formula	space group	system	theory	remark	result	measured
LuYTa$_2$O$_8$	P2, monoclinic	-	PBE	-	calculated smallest direct gap 4.405 eV	-
Sc2In2YN5	Imm2	-	SevenNet-0 (machine-learned potential)	-	shear modulus (Hill average) 85.38 GPa; Young's modulus (Hill average) 220.1 GPa; Poisson's ratio (Hill average) 0.289; longitudinal speed of sound in a polycrystal 6.809 km/s; transverse speed of sound in a polycrystal 3.711 km/s; elastic Debye temperature 526.6 K	-
SnGeCO	R3m, rhombohedral	-	SevenNet-0 (machine-learned potential)	-	elastic constant C44 28.58 GPa; Poisson's ratio (Hill average) 0.411; longitudinal speed of sound in a polycrystal 4.684 km/s; transverse speed of sound in a polycrystal 1.823 km/s; elastic Debye temperature 246.8 K	-
SrTi$_2$ZrO$_6$	P4/mmm, tetragonal	-	MACE-MPA-0 (machine-learned potential)	without LO-TO splitting	highest zone-center phonon frequency 764 cm-1	-
Au$_4$Pb$_2$P$_3$Sb	Cm, monoclinic	uniaxial [100] strain of -2%	PET-MAD-S 1.6 (machine-learned potential)	-	energy relative to the unstrained cell 3.206 meV/atom; uniaxial stress, positive in tension -2.221 GPa	-
Sr$_2$TiVO$_6$	P4/mmm, tetragonal	strained +2.25% in shear between [100] and [001]	LDA	-	density of states within about 0.2 eV of the Fermi level 0.262 states/eV per atom; spin polarisation near the Fermi level 31.28 %; largest spin moment on one atom 0.459 μB	-
ordered Sc$_{0.6}$In$_{0.4}$N	I4/mmm, tetragonal	-	PBE	-	elastic Debye temperature 638.4 K	-
InGaZnO4	R3m	-1.6% biaxial strain in the (0001) plane	PBE	-	energy relative to the unstrained cell 5.138 meV/atom; mean in-plane stress, positive in tension -4.387 GPa	-
ordered W$_{0.5}$Mo$_{0.5}$	Cmmm, orthorhombic	under biaxial strain of -2.4% in the (001) plane	RPBE	-	calculated band gap 0.00 eV	-
Hf$_2$TiGeO$_8$	Cm, monoclinic	-	PBEsol	-	formation energy -2.96 eV/atom	-
Pb3Zr2TiO9	Amm2	at 2 GPa	PBE0	-	calculated smallest direct gap 4.741 eV	-
NbWGeSi$_3$	Amm2, orthorhombic	-	PET-OMat-S (machine-learned potential)	-	volume 14.6 Å³/atom	-
LaLuCO	R3m	+3% uniaxial strain along [0001]	SevenNet-0 (machine-learned potential)	without LO-TO splitting	highest zone-center phonon frequency 502 cm-1	-
Li$_3$SbNi$_2$O$_6$	C2/c, monoclinic	-	PBEsol	doubtful: it includes the strain energy of another functional's geometry	formation energy -1.35 eV/atom	-
ordered Ge$_{0.5}$Si$_{0.5}$O$_2$	Fmmm, orthorhombic	-	HSE06@PBE	-	calculated smallest direct gap 5.814 eV	-
ZrPN3	Amm2, no. 38	-	r2SCAN	-	bulk modulus 174 GPa	-
CoAg	P6$_3$/mmc, hexagonal	alternating spin-up and spin-down (11-20) planes	PBE	-	net magnetic moment 0.00 μB/atom	-
BaTiAu$_4$Al$_4$	P4mm, tetragonal	-	PET-OMat-S (machine-learned potential)	-	elastic constant C44 1.06 GPa; Poisson's ratio (Hill average) 0.455	-
DyMnB$_4$	Pbam, orthorhombic	-	PBE	-	volume 9.6 Å³/atom	-
manganese silicide (MnSi)	P2$_1$3, cubic	fixed MnGe cell	r2SCAN	-	density of states within about 0.2 eV of the Fermi level 0.346 states/eV per atom; spin polarisation near the Fermi level -34.57 %; largest spin moment on one atom 2.423 μB	unstrained MnSi (cubic B20, P213): ordered moment 0.4 μB (for Mn, helimagnetic ordered state)
ordered NiSi$_{0.25}$Ge$_{0.75}$	Pm, monoclinic	uniaxial [010] strain of -1%	PBE	-	volume 13.5 Å³/atom	-
Ga3Al2P2As3	Imm2	-	PBE	-	volume 22.5 Å³/atom	-
TaNbAs2	Imm2	-	PBEsol	-	formation energy -0.67 eV/atom	-
CrVO3	R3c	+4.5% shear strain between [1-100] and [11-20]	r2SCAN	-	calculated band gap 0.00 eV	-